First-principles data

We ran RPBE on r2SCAN geometries on dissolved Al in MoP in P-6m2 (rich limits set by the pure elements or spontaneous vacancies, ignoring other compounds) (remark: the same calculation in r2SCAN missed its lab check) and found that its Mo-rich equilibrium activation enthalpy of diffusion via V_P, with its most stable site as the zero of energy is 3.37 eV and its P-rich equilibrium activation enthalpy of diffusion via V_P, with its most stable site as the zero of energy is 5.23 eV.